{"compound": "amorphous GaZnO_x (Ga/Zn = 2/1)", "system": "Ga atom (neighbours O at 1.83, 1.88 and 1.90 Å; H at 1.54 Å; nearest metal Ga at 2.94 Å; 1.54 Å from the defect) at an O vacancy holding one H (charge 0; as H on metal; the missing O was bonded to 2 Ga and 1 Zn; nearest metals Ga at 1.8 Å, Ga at 2.1 Å, Zn at 2.4 Å, Ga at 3.6 Å and Ga at 3.6 Å)", "method": "HSE06 on r²SCAN geometries", "remark": "not checked against measurements; a learned potential made the glass; it may ionize in a larger cell; this method's Ga and In couplings were 30 to 70% too small in two measured radicals; the isotropic part lacks core polarization; this form is never the stable one in HSE06", "a_iso for ⁶⁹Ga [MHz]": 168, "⁶⁹Ga principal hyperfine coupling (smallest in magnitude) [MHz]": 159, "⁶⁹Ga hyperfine tensor eigenvalue of second-largest magnitude [MHz]": 160, "⁶⁹Ga hyperfine principal value (largest in magnitude) [MHz]": 185}
{"compound": "electron-induced heterolytic cleavage GeClI3 → GeI3⁺ + Cl⁻ in the gas phase", "method": "B2GP-PLYP-D3(BJ)//ωB97X-D3(BJ)", "remark": "not checked against measurements", "thermodynamic threshold energy at 0 K [eV]": 7.48}
{"compound": "clean Y2O3(111), bixbyite (D5_3) structure", "system": "reaction Y* + AlCl3(g) → [1 Al in Y's place]* + YCl3(g) at a top Y atom (originally bonded to 5 O), surface unit cell of 1.94 nm²", "method": "r²SCAN+rVV10", "remark": "not checked against measurements", "energy of reaction for the conversion [eV]": 0.62}
{"compound": "Rh adatom on freestanding 1H-MoS2 (monolayer) with one Mo atom substituted by Nb", "system": "adsorbed state, relaxed", "method": "r²SCAN+rVV10", "atoms-in-molecules (AIM) charge on Rh [e]": 0.42, "Hirshfeld spin population of Rh, N↑ − N↓ [μB]": 1.33, "total spin magnetic moment [μB]": 2, "shortest Rh–S interatomic distance [angstrom]": 2.31, "shortest Rh–Nb interatomic distance [angstrom]": 2.83}